Calculations on an O atom (bonded to 1 In and 2 Ga; 3.97 Å from the defect) at interstitial H (charge -1; as H on metal; nearest metals In at 1.8 Å, Zn at 2.1 Å, In at 2.8 Å, Ga at 3.1 Å and Zn at 3.3 Å) in amorphous InGaZnO4 (cooled at 270 K/ps) with HSE06 on r2SCAN geometries (remark: such values missed their lab check; a learned potential made the glass; usually not the lowest form at this charge; includes a lasting rearrangement of the glass) yield a C_Q(¹⁷O) of 5.35 MHz.
Calculations on Cl at the N position in 2H-aluminum nitride (charge +1, spin 1/2, about Cs symmetry, nucleus: Al with 4 N at 1.87 to 1.90 Å, 3.32 Å from the atom with the most spin) with HSE06 yield an e²qQ/h of ²⁷Al of -1.87 MHz, a quadrupolar asymmetry parameter η_Q of 0.78, a net spin within the atom's Voronoi cell of 0.011 electrons, a local s-channel spin population (PAW-sphere projection) of 0.004 electrons, a p-projected spin magnetization within the atom's PAW sphere of 0.003 electrons and a d contribution to the site's PAW-sphere spin magnetisation of 0.001 electrons.
With r2SCAN+rVV10, we obtain for pyridine adsorbed on bare anatase TiO2(101) (adsorbed without dissociation, 0.86/nm²) a minimum N-Ti distance between adsorbate N and surface Ti of 2.27 Å.
With r2SCAN+rVV10, we obtain for polar orthorhombic (Pca21) ZrO2 with Y on 12.5% of the cation sites and compensating vacancies on 3.12% of the O sites, with the dopants filling adjacent cation planes in turn, normal to the polar phase's b axis (stress-free, Zr28Y4O62 cell, single domain, axis 1 the long one and 3 along the polarization as counted from fluorite) (remark: not checked against measurements; the polar phase is strongly distorted; functionals disagree widely) a piezoelectric coefficient e33 of -0.40 C m⁻².
With LAK on r2SCAN geometries, we obtain for an O atom (bonded to 3 In and 1 Ga; 3.37 Å from the defect) at interstitial H (charge -1; as a hydroxyl; nearest metals In at 2.5 Å, In at 2.5 Å, In at 2.8 Å, In at 3.0 Å and In at 3.1 Å) in amorphous InGaO_x (In/Ga = 3/1) (remark: such values missed their lab check; a learned potential made the glass; it may ionize in a larger cell; metals trap two of the electrons, and in HSE06 such forms are almost never as stable as charge +1; includes a lasting rearrangement of the glass) a C_Q(¹⁷O) of -3.78 MHz.
Calculations on the gas-phase ion-pair formation e⁻ + GeH → Ge⁺ + H⁻ + e⁻ with CCSD(T)//ωB97X-D3(BJ) (remark: not checked against measurements) yield a thermodynamic threshold energy at 0 K of 9.87 eV.
With LAK + a wind-force scattering model, we obtain for the jump of one matrix aluminum atom into an adjacent vacant aluminum site in tetragonal Al4Ca (I4/mmm) (2.55 Å hop from the Al 4e site to a symmetry-equivalent site, Δr = (0, 0, 0.23) in fractional coordinates) (remark: the same calculation in r2SCAN missed its lab check; the scattering model may not suit this case) a wind effective charge–resistivity product K for current along the hop direction (negative if the atom is pushed with the electrons) of -251 μΩ-cm.
With r2SCAN+rVV10, we obtain for the band of the bend of OH bonded to two In (one mode per cell) at the reacting site before the step O-H* + MoO2Cl2 → O-MoO2Cl* + HCl on In2O3(111) (bixbyite, hydroxylated, 3.4 bridging OH/nm²) (computational cell 1.8 nm² in area) (remark: such values missed their lab check in r2SCAN+rVV10) a harmonic vibrational frequency of 757 cm^-1 and a harmonic frequency of the deuterated isotopologue (D replacing H) of 567 cm^-1.
Calculations on an In atom (bonded to 5 O; 2.43 Å from the defect) at an O vacancy holding one H (charge -1; as H on metal; the missing O was bonded to 3 In; nearest metals In at 1.9 Å, In at 2.0 Å, In at 2.4 Å, In at 2.7 Å and Zn at 4.0 Å) in amorphous InZnO_x (In/Zn = 5/1) with LAK on r2SCAN geometries (remark: such values missed their lab check, which had only other elements; a learned potential made the glass; the structure isn't a minimum in HSE06; it may ionize in a larger cell; metals trap two of the electrons, and in HSE06 such forms are almost never as stable as charge +1) yield a ¹¹⁵In quadrupole coupling C_Q (eQV_zz/h) of 255 MHz.
Calculations on hexagonal Li2Pt (P6/mmm) (crystal structure from r2SCAN) with HSE06 + Boltzmann transport with a constant mean free path (remark: the same calculation in r2SCAN missed its lab check; the lattice has imaginary phonons at 295 K in one or more functionals; a component's sign depends on the scattering that is assumed; so anisotropic that a polycrystal's value can lie far from the mean) yield an ordinary low-field Hall coefficient R_H for B ∥ a at 295 K (negative for electrons) of -1.94 ×10⁻¹⁰ m³/C, a low-field ordinary R_H (295 K, H ∥ c) of -3.80 ×10⁻¹⁰ m³/C and an orientationally averaged weak-field ordinary Hall coefficient at 295 K of -2.56 ×10⁻¹⁰ m³/C.
With r2SCAN on r2SCAN+rVV10 geometries, we obtain for intact adsorbed AlMe2Cl on clean (-111)-oriented monoclinic HfO2 surface (at a coverage of 0.76/nm²) an adsorbate-induced vacuum level shift relative to the adsorbate-free surface of 0.12 eV.
With rev-vdW-DF2, we obtain for Ni(CH3N(CH3)CH2CHN(CH3)CH3)Cl2 adsorbed on Ni-terminated δ-Ni2Si(100) (axes b < a < c) (remark: some starts fell apart, so it may be short-lived) a Bader net charge Q_ads of -0.77 e, an adsorption-induced work function change at a coverage of one adsorbate per 1.57 nm² of -0.87 eV and an upper end of the adsorbate's harmonic vibrational spectrum of 3062 cm^-1.